We ran PBEsol on HSE06 geometries on C on N's site next to Ga on Al's site in wurtzite AlN (P63mc) (charge +1, spin 1, about C1 symmetry, nucleus: Al with 3 N at 1.85 to 1.89 Å and 1 C at 1.98 Å, 1.98 Å from the atom with the most spin) and found that its quadrupole coupling eQVzz/h of ²⁷Al is -3.92 MHz and its net spin on the atom (in its Voronoi cell) is 0.018 electrons. When a Pca2_1 Hf0.5Zr0.5O2 (101) slab in vacuum (8 cation layers) (polar axis along c, alternating Hf and Zr planes, 3 HF adsorbed per 37 Å² surface cell on each side) is calculated with r2SCAN+rVV10 (remark: not checked against measurements; it may have no barrier to the lower form; only metastable), the change from the bulk in the spacing between cation layers 1 and 2 (counted from the polarization's positive face) is -4.7 %, the change from the bulk in the spacing between cation layers 2 and 3 (counted from the polarization's positive face) is 2.1 %, the change from the bulk in the spacing between cation layers 3 and 4 (counted from the polarization's positive face) is 1.6 %, the change from the bulk in the spacing between cation layers 4 and 5 (counted from the polarization's positive face) is 0.8 %, the change from the bulk in the spacing between cation layers 5 and 6 (counted from the polarization's positive face) is 1.3 % and the change from the bulk in the spacing between cation layers 6 and 7 (counted from the polarization's positive face) is 0.6 %. We ran DFT-r2SCAN on an O atom (bonded to 2 In and 1 Zn; 3.41 Å from the defect) at interstitial H (charge +1; as a hydroxyl; nearest metals In at 2.6 Å, Ga at 2.7 Å, In at 2.7 Å, In at 3.3 Å and In at 3.4 Å) in amorphous In-Ga-Zn oxide (In:Ga:Zn = 10:1:1) (remark: such values missed their lab check; a learned potential made the glass; includes a lasting rearrangement of the glass) and found that its quadrupole coupling C_Q of ¹⁷O is 4.93 MHz and its field-gradient asymmetry η is 0.45. When the reaction H(g) → H(surface) on 4H-SiC(000-1), with one H on each top C atom, after adsorbing 4.1 H per nm² (0.98 nm² cell) is calculated with r2SCAN+rVV10 (remark: this method missed its lab check on metals; a rebuilt layer, which a real surface needn't reach; on the hexagonally stacked one of this polytype's two terraces), the mean reaction energy (from zero up to this coverage) is -2.00 eV. When Si on Hf's site with added H near the interface of amorphous HfO2 on amorphous InGaZnO4 (2.6 Å into the amorphous HfO2 from interface 1) is calculated with TASK (remark: one site in one model; shallow levels aren't counted; includes a wider rearrangement of the stack; its depth differs with its charge), the stable charge with the Fermi level at the VBM of amorphous InGaZnO4 is 3 e and the stable charge with the Fermi level at the CBM of amorphous InGaZnO4 is 1 e. We ran r2SCAN on HSE06 geometries on Se at the O position in m-ZrO2 (charge -1, spin 1/2, on the O site with 3 Zr at a mean 2.09 Å, about C1 symmetry, nucleus: O with 4 Zr at 2.15 to 2.27 Å, 2.27 Å from the atom with the most spin) and found that its quadrupole coupling eQVzz/h of ¹⁷O is -0.80 MHz and its net spin on the atom (in its Voronoi cell) is 0.022 electrons. When an O atom (bonded to 1 In and 2 Ga; 2.77 Å from the defect) at an O vacancy (charge +2; the missing O was bonded to 1 In and 3 Ga; nearest metals Ga at 1.8 Å, Ga at 2.3 Å, In at 2.8 Å, Ga at 3.2 Å and Ga at 3.5 Å) in amorphous In-Ga-O with In:Ga = 1:2 is calculated with DFT-r2SCAN (remark: not checked against measurements; a learned potential made the glass; without the cell's charged background, about 0.2 eV higher per unit of positive charge; with the core hole its sign may differ), the initial-state O 1s binding-energy shift (relative to its element's mean in the defect-free film) is 0.50 eV and the initial-state O 1s binding-energy shift (relative to the same atom without the defect) is 0.04 eV. We ran RPBE on rescaled r2SCAN geometries on a free-standing 0.62 nm diameter [110] nanowire of Al2Sc (Fd-3m) (9 atoms per repeat, as Al6Sc3) (remark: not checked against measurements) and found that its excess energy over the bulk crystal (0 K) is 1.053 eV/atom and its excess energy per nominal surface area (0 K) is 1.42 J/m². When a C atom (bonded to 3 H and C; C-C 1.51 Å) of intact adsorbed Ru(EtCp)2 on adsorbate-free Mo (110) facet (coverage = 0.89/nm2) is calculated with RPBE ΔSCF on r2SCAN+rVV10 geometries (remark: its lab check passed, but had no case like this; partly dissociated, with a bond stretched by over 18%), the core-level C 1s binding energy (from the Fermi level, calibrated to one measured line) is 284.81 eV. When AlH2(acac)* → AlH(acac)* + H* on the Pt(111) surface (acac: acetylacetonate) is calculated with RPBE//rev-vdW-DF2 (remark: this method puts whole depositions too far uphill; a pose with a barely broken bond is lower), the reaction energy (each species adsorbed separately) is -2.45 eV. We ran transition-state theory on RPBE//r2SCAN+rVV10 on the reaction GeH3Cl(g) → GeH3* + Cl* (dissociative adsorption) at neighbouring atoms of two dimers in one row (bare Si and bare Si) on 2×1-reconstructed Si(001), otherwise H-terminated (2.36 nm² slab cell) (remark: r2SCAN+rVV10 missed its lab check on barriers) and found that its log10 of the rate of crossing the barrier in s⁻¹ (from the gas at 1 Torr, per free site, 400 °C) is -0.5, its log10 of the rate of crossing the barrier in s⁻¹ (from the gas at 1 Torr, per free site, 600 °C) is 0.1, its log10 of the rate of crossing the barrier in s⁻¹ (from the gas at 1 Torr, per free site, 800 °C) is 0.6 and its log10 of the rate of crossing the barrier in s⁻¹ (from the gas at 1 Torr, per free site, 1000 °C) is 0.9. When the reaction Zr* + 4 F* + 3 SiH4(g) → ZrH3F(g) + 3 SiH3F(g) at the added Zr atom (originally bonded to 6 F) on β-ZrF4(100) with one added ZrF4 unit (1.54 nm² cell) is calculated with RPBE//r2SCAN+rVV10 (remark: r2SCAN+rVV10 missed its lab check on which materials etch), the overall reaction energy per atom removed is 3.56 eV. We ran r2SCAN+rVV10 with HSE06 band edges on Er on Mo's site in 3R-MoS2 (R3m) (in the growth that favours it most, with chemical potentials relative to the elements of -5.88 eV for Er and -2.91 eV for Mo) (remark: an unsure finite-size correction; the guest's 4f shell is frozen; not checked against measurements) and found that its formation energy with Fermi level at valence band top (charge -3) is 6.05 eV. When PtHF5 + H2 → PtH2F4 + HF (gas-phase protonolysis) is calculated with ωB97X-D3(BJ) (remark: a species has a lower, rearranged form), the transition-state entropy at 298 K and 1 bar (relative to the separated reactants, triplet path, step 2 of 2) is -87.5 J/(mol K) and the zero-point contribution to the transition-state enthalpy (relative to the separated reactants, triplet path, step 2 of 2) is 3.4 kJ/mol. We ran r2SCAN+rVV10 on a freestanding (-111)-oriented monoclinic Hf0.5Zr0.5O2 (P21/c) thin film with a thickness of 6 cation layers (Hf and Zr in alternate planes, with 2 H2O taken up on each face, doped with 2 Y for Hf and 1 O vacancy per 44 Å² cell, dopants in the outermost cation layer at the face with the higher vacuum level before doping) (remark: not checked against measurements; sensitive to the arrangement of H) and found that its mean change on doping in the bond vectors of cation layer 1 (counted from the face with the higher vacuum level before doping) is 0.37 Å, its mean change on doping in the bond vectors of cation layer 2 (counted from the face with the higher vacuum level before doping) is 0.08 Å, its mean change on doping in the bond vectors of cation layer 3 (counted from the face with the higher vacuum level before doping) is 0.03 Å, its mean change on doping in the bond vectors of cation layer 4 (counted from the face with the higher vacuum level before doping) is 0.01 Å, its mean change on doping in the bond vectors of cation layer 5 (counted from the face with the higher vacuum level before doping) is 0.01 Å and its mean change on doping in the bond vectors of cation layer 6 (counted from the face with the higher vacuum level before doping) is 0.00 Å. When an O atom (bonded to 1 Ga and 2 Zn; 2.80 Å from the defect) at an O vacancy (charge 0; the missing O was bonded to 2 Ga and 1 Zn; nearest metals Ga at 1.5 Å, Ga at 1.6 Å, Zn at 3.3 Å, Ga at 3.3 Å and Ga at 3.5 Å) in amorphous Ga-Zn-O with Ga:Zn = 2:1 is calculated with HSE06 on r2SCAN geometries (remark: such values missed their lab check; a learned potential made the glass), the quadrupole coupling C_Q of ¹⁷O is 4.84 MHz. When one impact of a neutral 50 eV Ar atom on α-quartz SiO2(0001) with 9.7 geminal silanols per nm², after 9.7 exchanges per nm² of OH for Cl (incident along the normal, aimed at a point 0.1 Å from the highest Si atom, on a line that passes 1.31 Å from Cl 1.5 Å above the top and 0.10 Å from Si at the top, slab at 0 K, depths below the host's highest atom, negative above it) is calculated with r2SCAN molecular dynamics (remark: one trajectory, not a mean), the kinetic energy of the projectile (at 0.8 fs) is 50.00 eV, the kinetic energy of the projectile (at 5 fs) is 49.89 eV, the kinetic energy of the projectile (at 9.2 fs) is 49.02 eV, the kinetic energy of the projectile (at 13.4 fs) is 44.85 eV, the kinetic energy of the projectile (at 17.8 fs) is 35.50 eV and the kinetic energy of the projectile (at 23.7 fs) is 26.29 eV. When InGaZnO4 (R3m) with B on 25% of the Zn sites (3.1×10²¹ cm⁻³) (crystal with Ga and Zn in separate layers, periodic array of neutral dopants, at the undoped r2SCAN lattice, site symmetry m, no spin-orbit coupling) is calculated with TASK on r2SCAN geometries (remark: not checked against measurements; the host is distorted throughout the cell; another form is close in energy, and other methods may prefer it), the Fermi level above the conduction band edge (undoped host with as many electrons in rigid bands) is 1.899 eV and the density of states at the Fermi level (undoped host with as many electrons in rigid bands) is 3.3e+21 per eV per cm³. We ran r2SCAN+rVV10 on 6.25 cat.% La-doped tetragonal (P42/nmc) HfO2 with charge-compensating vacancies on 1.56% of the oxygen sites and the dopants filling consecutive cation planes perpendicular to the c axis of the polar phase (no external stress, supercell composition Hf30La2O63) (remark: this method missed its lab check; the tetragonal cell is distorted, and is tetragonal only on average; linear only in small fields) and found that its mean static permittivity (at fixed strain) is 29.2, its lowest principal static permittivity (at fixed strain) is 24.8, its middle principal static permittivity (at fixed strain) is 26.9 and its highest principal static permittivity (at fixed strain) is 36.1. When H2PO4⁻ attack on a Si(CH3)(NH2)2-NHSiH3 cluster representing SiCN with Si–N bond rupture in aqueous medium (plus 3 explicit H2O, etchant conc. 1 M, proceeding associatively) is calculated with r2SCAN-D4/SMD//B3LYP-D4 (remark: this method missed its lab check), the Gibbs energy of the product complex relative to the separated reactants (25 °C) is -67.1 kJ/mol. When B trapped at a vacancy of N in V2N (P-31m, trigonal) (energetically most favorable N site) is calculated with PBEsol on rescaled r2SCAN geometries (remark: not checked against measurements; the lowest interstitial has a host atom off its site, which may take a high barrier to reach; in the undisturbed crystal it would dissolve less, bind to vacancies more strongly and perhaps move faster), the log10 of the vacancies per host atom needed to trap half of the B (100 °C) is -26.3, the log10 of the vacancies per host atom needed to trap half of the B (400 °C) is -14.7 and the log10 of the vacancies per host atom needed to trap half of the B (800 °C) is -9.3. When the gas-phase dissociative electron attachment e⁻ + P(SiMe3)Cl2 → P(SiMe3)Cl + Cl⁻ is calculated with r2SCAN-D4//ωB97X-D3(BJ) (remark: not checked against measurements), the thermochemical threshold energy at 0 K is -0.23 eV. When a recoiling F atom in AlF3 (α-AlF3, 2 Al neighbours, 176-atom supercell at 0 K, PKA ≈3° off a bond axis pointing away from that neighbour, 29° from the closest bond direction, 57° from c, impact parameter 0.8 Å with the F atom 5.0 Å ahead, single trajectory at E_PKA = 39.1 eV) is calculated with HSE06 on r2SCAN geometries (remark: not checked against measurements), the energy stored in the relaxed damage is 5.36 eV. When a Ga atom (bonded to 5 O at 1.82 to 2.20 Å) in amorphous oxide with a metal composition of In:Ga:Zn = 2:1:2 (defect-free, melt-quenched sample 7) is calculated with LAK on r2SCAN geometries (remark: such values missed their lab check; a learned potential made the glass; the sign means little, as η is near 1), the quadrupole coupling C_Q of ⁷¹Ga is -14.6 MHz. We ran DFT-HSE06 on an added F atom (bonded to 1 Si at 1.61 Å; 0.7 Å into the amorphous SiO2 from the Si0.75Ge0.25/SiO2 interface at the channel's lower face) at a Si dangling bond (backed by two Ge and one Si) with added F (charge 0; at the Si0.75Ge0.25/SiO2 interface at the channel's lower face) in a stack of HfO2/SiO2/strained-Si0.75Ge0.25(001) stack (Si in-plane lattice parameter) (remark: one small model of the interface; the alloy is an ordered stand-in) and found that its intrinsic-atomic-orbital (IAO) charge of F (ground state) is -0.53 e. We ran DFT-HSE06 on oxygen vacancy with incorporated sulfur near the interface between amorphous SiO2 and the amorphous InGaZnO4 beneath it (1.3 Å into the a-InGaZnO4 from interface 1) (remark: one site in one model; the passivant doesn't stay bonded at the defect) and found that its net spin moment (charge state +5) is 1 μB, its length of the S atom's shortest bond, to O (charge state +5) is 1.507 Å, its intrinsic atomic orbital (IAO) charge of the S atom (charge state +5) is 1.27 e and its largest Hirshfeld spin of one atom, on S (charge state +5) is 0.56 μB. We ran DFT-r2SCAN on an O atom (bonded to 1 In and 3 Zn; 2.06 Å from the defect) at interstitial H (charge +1; as a hydroxyl; nearest metals Zn at 2.4 Å, Zn at 2.5 Å, Zn at 2.5 Å, In at 2.6 Å and In at 2.7 Å) in amorphous oxide with a metal composition of In:Ga:Zn = 5:1:3 (remark: not checked against measurements; a learned potential made the glass; the structure isn't a minimum in HSE06; includes a lasting rearrangement of the glass; without the cell's charged background, about 0.2 eV higher per unit of positive charge; with the core hole its sign may differ) and found that its initial-state O 1s binding-energy shift (relative to its element's mean in the defect-free film) is -0.15 eV and its initial-state O 1s binding-energy shift (relative to the same atom without the defect) is -0.12 eV. When a regular Si-N bond near the interface of nitrided SiO2 on the polar faces of 4H-SiC (1.6 Å into the amorphous SiO2 from interface 1, the Si face, (0001), of 4H-SiC against nitrided SiO2, total charge 0, reaction: Si-N + H2 → Si-H + H-N) is calculated with DFT-HSE06 (remark: one path at one site in one model; may include a change elsewhere in the stack; not checked against measurements), the energy of the initial state relative to the neutral site alone and H2 in the gas is 0.05 eV, the energy of the transition state relative to the neutral site alone and H2 in the gas is 2.29 eV and the energy of the final state relative to the neutral site alone and H2 in the gas is 0.89 eV. When Co at the coincidence interface of Ir(111) with bcc Ta(110) (one solute atom per 0.77 nm², matched at 6:5 surface cells, rotated by 19.5°, Ta strained by 0.8% and -1.3%) is calculated with RPBE (remark: not checked against measurements; an idealized interface, with no sites tried inside the Ta), the segregation energy from a substitutional site in bulk Ir (negative if bound) (most stable site) is -0.06 eV. We ran LDA + Kubo-Greenwood on PBEsol geometries on non-crystalline Ti72Al18O10 (static configuration from a melt quench) (remark: the same calculation in r2SCAN missed its lab check on glasses; a learned potential made the glass) and found that its residual resistivity is 185 μΩ cm. We ran harmonic transition-state theory on RPBE//rev-vdW-DF2 on CH3CHCH* → CH2CHCH* + H* on Ir(100) and found that its log10 of the forward rate constant in s⁻¹ (200 °C) is 7.3, its log10 of the forward rate constant in s⁻¹ (300 °C) is 8.2, its log10 of the forward rate constant in s⁻¹ (400 °C) is 8.8 and its log10 of the backward rate constant in s⁻¹ (300 °C, per site at unit coverages) is 4.4. When HF2⁻ attack on an InCl2(H2O)-NHIn(OH)2(H2O) cluster representing InN with In–N bond rupture in aqueous medium (3 extra explicit H2O, [etchant] = 1 M, incoming ligand coordinates to the metal first) is calculated with LC-ωPBE-D3(BJ)/SMD//B3LYP-D4 (remark: this method missed its lab check; the metal has fewer neighbors than in many solids, so may react far more easily than its film; the metal may hold too few waters; ωB97M-V's barriers on metals are below measured ones; forms with a further bridge, which can be much lower, were left out), the Gibbs energy barrier at 25 °C (largest rise from the reactants or any minimum reached first, even off the path) is 68.1 kJ/mol and the log10 of the Eyring rate per bond in s⁻¹ (25 °C, 1 mol/L of etchant) is 0.9.